{"compound": "GaMo₄Se₈ (100) surface", "space_group": "F4̄3m", "method": "r2SCAN", "valence band maximum below the vacuum level [eV]": 5.21}
{"compound": "CsTbTe4", "space_group": "P4/nbm", "system": "(001) surface", "method": "r2SCAN", "remark": "4f levels left out", "valence band maximum below the vacuum level [eV]": 1.15}
{"compound": "Mg2Al2Se5", "space_group": "P-3m1", "system": "(0001) surface", "method": "r2SCAN+rVV10", "valence band maximum below the vacuum level [eV]": 5.18}
{"compound": "AgAs₂In₃Te₂ (001) surface", "space_group": "P4̄m2", "method": "r2SCAN", "valence band maximum below the vacuum level [eV]": 5.51}
{"compound": "KO₂Sn (010) surface", "space_group": "P1̄", "method": "r2SCAN+rVV10", "valence band maximum below the vacuum level [eV]": 3.60}
{"compound": "Ca2HfO4", "space_group": "P42/ncm", "system": "(100) surface", "method": "r2SCAN", "valence band maximum below the vacuum level [eV]": 6.03}
{"compound": "O₄SbY (100) surface", "space_group": "P2₁/c", "method": "r2SCAN", "valence band maximum below the vacuum level [eV]": 5.77}
{"compound": "BaZr2O5", "space_group": "Cmcm", "system": "(010) surface", "method": "r2SCAN", "valence band maximum below the vacuum level [eV]": 6.07}
{"compound": "wurtzite BeO (101̄0) surface", "space_group": "P6₃mc", "method": "r2SCAN+rVV10", "valence band maximum below the vacuum level [eV]": 7.37}
{"compound": "CrPrSe₃ (101) surface", "space_group": "Pnma", "method": "r2SCAN+rVV10", "remark": "4f levels left out", "valence band maximum below the vacuum level [eV]": 5.47}
{"compound": "HgS₂Sr (011̄2) surface", "space_group": "R3̄m", "method": "r2SCAN", "valence band maximum below the vacuum level [eV]": 5.72}
{"compound": "BiBO3", "space_group": "P21/c", "system": "(100) surface", "method": "r2SCAN", "valence band maximum below the vacuum level [eV]": 5.95}